Computed values

- HfCoGa2 (Cmcm): DFT (PBEsol) Debye temperature ΘD from the average sound velocity 368.0 K
- B4P2AsSb (P3m1): optPBE-vdW Debye temperature ΘD from the average sound velocity 702.3 K
- CaPb2S3 (I4/mmm): DFT (PBEsol) Debye temperature ΘD from the average sound velocity 263.4 K
- K4ThO4 (C2/m): hybrid DFT (HSE06) Debye temperature ΘD from the average sound velocity 250.1 K
- TiIr2 (Cmmm): hybrid DFT (HSE06) Debye temperature ΘD from the average sound velocity 412.6 K
- SrN6 (P21/m), on the lattice of BaN6: DFT (PBEsol) Debye temperature ΘD from the average sound velocity 263.3 K
- BaLaFeSnO6 (Pc), on the lattice of SrLaFeSnO6: DFT (PBEsol) Debye temperature ΘD from the average sound velocity 457.1 K
- Zn4Sn2S3Se3 (Cm): DFT (PBEsol) Debye temperature ΘD from the average sound velocity 184.5 K, hole conductivity effective mass (directional harmonic mean) 1.306 m0